[harmonic transition-state theory on r2SCAN+rVV10//rev-vdW-DF2] CoH(PF₃)₄* → CoH(PF₃)₃* + PF₃* on Co/Si-terminated CoSi(100) with 15.4 Si/nm² preadsorbed, slab area 1.56 × 10⁻¹⁴ cm² per cell (remark: the same calculation in rev-vdW-DF2 missed its lab check on clean surfaces' barriers; the layer is metastable; a lower path, on which other bonds change too, may exist; the slab's lower magnetic state isn't used): lg(k_fwd/s⁻¹) at 200 °C = -4.6, lg(k_fwd/s⁻¹) at 300 °C = -1.4, lg(k_fwd/s⁻¹) at 400 °C = 0.9, log10 of the reverse reaction rate per site in s⁻¹ at unit coverages and 300 °C = -6.3, log10 of the reactive sticking probability at 300 °C = -13.1
[harmonic transition-state theory on rev-vdW-DF2] adsorbed HCN → adsorbed CN + adsorbed H on θ-CuAl₂(101) with Al/Cu termination (remark: this method missed its lab check on barriers; a much lower path may exist): lg(k_fwd/s⁻¹) at 200 °C = 0.3, lg(k_fwd/s⁻¹) at 300 °C = 2.8, lg(k_fwd/s⁻¹) at 400 °C = 4.6, log10 of the reverse reaction rate per site in s⁻¹ at unit coverages and 300 °C = 4.8, log10 of the reactive sticking probability at 300 °C = -1.5
[harmonic transition-state theory on optB88-vdW//rev-vdW-DF2] SiH₂Cl₂* → SiHCl₂* + H* reaction on CO-precovered (6.2 CO/nm²) RuSi(110) of CsCl type with Ru/Si termination, slab area 0.97 × 10⁻¹⁴ cm² per cell (remark: the same calculation in rev-vdW-DF2 missed its lab check on clean surfaces' barriers): lg(k_fwd/s⁻¹) at 200 °C = 6.4, lg(k_fwd/s⁻¹) at 300 °C = 7.6, lg(k_fwd/s⁻¹) at 400 °C = 8.4, log10 of the reverse reaction rate per site in s⁻¹ at unit coverages and 300 °C = 4.5, log10 γ (reaction probability per gas-phase collision with the surface, no blocking by the layer, 300 °C) = -1.0
[harmonic transition-state theory on r2SCAN+rVV10//rev-vdW-DF2] surface reaction CHCCHCHCCH₂C_ads → CHCCHCHC_ads + CH₂C_ads over Ir(100) (remark: the same calculation in rev-vdW-DF2 missed its lab check on barriers): lg(k_fwd/s⁻¹) at 200 °C = 1.4, lg(k_fwd/s⁻¹) at 300 °C = 3.6, lg(k_fwd/s⁻¹) at 400 °C = 5.2, log10 of the reverse reaction rate per site in s⁻¹ at unit coverages and 300 °C = 3.4
[harmonic transition-state theory on rev-vdW-DF2] the reaction Al(CH3CH(CH2)CH3)3* → Al(CH3CH(CH2)CH3)2* + CH3CH(CH2)CH3* on Al-terminated RuAl(100) precovered with 6.2 CO per nm², 1.61 nm² cell (remark: this method missed its lab check on clean surfaces' barriers; the layer rearranges into a higher form than its reference, and a lower one may exist; an adsorbed state may be short-lived; the barrier may be far too high, as the path may not begin at the reactant's lowest pose; only an estimate, as no saddle converged; may be too fast, as any rise to the separated fragments isn't counted): lg(k_fwd/s⁻¹) at 200 °C = 0.6, lg(k_fwd/s⁻¹) at 300 °C = 2.8, lg(k_fwd/s⁻¹) at 400 °C = 4.3
[harmonic transition-state theory on RPBE//rev-vdW-DF2] reaction Al(CH3)* → Al* + CH3* on Al/Co-terminated CoAl(110) precovered with 7.7 Al(CH3) per nm², slab area 0.91 × 10⁻¹⁴ cm² per cell (remark: may include the slab's own magnetism; no saddle, and the path may rise further): lg(k_fwd/s⁻¹) at 200 °C = -8.2, lg(k_fwd/s⁻¹) at 300 °C = -4.4, lg(k_fwd/s⁻¹) at 400 °C = -1.7, log10 of the reverse reaction rate per site in s⁻¹ at unit coverages and 300 °C = 13.1
[harmonic transition-state theory on rev-vdW-DF2] reaction SiH3CH3* → CH3* + SiH3* on Si-terminated tetragonal WSi2(112) precovered with 4.8 CH3 per nm², slab area 1.24 × 10⁻¹⁴ cm² per cell (remark: this method missed its lab check on clean surfaces' barriers; the surface itself rearranges; the layer rearranges into a higher form than its reference, and a lower one may exist; DFT didn't follow the whole path; further bonds break past the saddle): lg(k_fwd/s⁻¹) at 200 °C = -7.5, lg(k_fwd/s⁻¹) at 300 °C = -4.4, lg(k_fwd/s⁻¹) at 400 °C = -2.2, log10 of the reverse reaction rate per site in s⁻¹ at unit coverages and 300 °C = 4.9, log10 γ (reaction probability per gas-phase collision with the surface, no blocking by the layer, 300 °C) = -17.8
[harmonic transition-state theory on r2SCAN+rVV10//rev-vdW-DF2] BCl₃* dissociation to BCl₂* + Cl* at the (100) surface of rhodium (remark: the same calculation in rev-vdW-DF2 missed its lab check on barriers): lg(k_fwd/s⁻¹) at 200 °C = 12.1, lg(k_fwd/s⁻¹) at 300 °C = 12.3, lg(k_fwd/s⁻¹) at 400 °C = 12.4, log10 of the reverse reaction rate per site in s⁻¹ at unit coverages and 300 °C = 1.8, log10 of the reactive sticking probability at 300 °C = 0.0
[harmonic transition-state theory on rev-vdW-DF2] reaction Mo(N(CH3)2)* → Mo* + N(CH3)2* on Mo/Si-terminated tetragonal MoSi2(110) (remark: this method missed its lab check on barriers): lg(k_fwd/s⁻¹) at 200 °C = 1.7, lg(k_fwd/s⁻¹) at 300 °C = 3.5, lg(k_fwd/s⁻¹) at 400 °C = 4.8, log10 of the reverse reaction rate per site in s⁻¹ at unit coverages and 300 °C = 8.6
[harmonic transition-state theory on rev-vdW-DF2] CH₃CHCHC* → CH₂CHCHC* + H* on η2-CuAl(001) (Al/Cu-terminated, axis convention b < c < a) (remark: this method missed its lab check on barriers): lg(k_fwd/s⁻¹) at 200 °C = 3.1, lg(k_fwd/s⁻¹) at 300 °C = 4.8, lg(k_fwd/s⁻¹) at 400 °C = 6.0, log10 of the reverse reaction rate per site in s⁻¹ at unit coverages and 300 °C = 4.0
[harmonic transition-state theory on optB88-vdW//rev-vdW-DF2] the reaction Si3H8* → SiH3SiH2SiH2* + H* on Si-terminated NiSi2(111) precovered with 15.6 Si per nm², 1.15 nm² cell (remark: the same calculation in rev-vdW-DF2 missed its lab check on clean surfaces' barriers): lg(k_fwd/s⁻¹) at 200 °C = 4.0, lg(k_fwd/s⁻¹) at 300 °C = 5.4, lg(k_fwd/s⁻¹) at 400 °C = 6.4, log10 of the reactive sticking probability at 300 °C = -6.5
[harmonic transition-state theory on r2SCAN+rVV10//rev-vdW-DF2] dissociation of adsorbed CH₂CC into adsorbed CH₂ and C2 on the Al-terminated NiAl(100) surface (remark: the same calculation in rev-vdW-DF2 missed its lab check on barriers): lg(k_fwd/s⁻¹) at 200 °C = -5.0, lg(k_fwd/s⁻¹) at 300 °C = -1.8, lg(k_fwd/s⁻¹) at 400 °C = 0.5, log10 of the reverse reaction rate per site in s⁻¹ at unit coverages and 300 °C = -0.9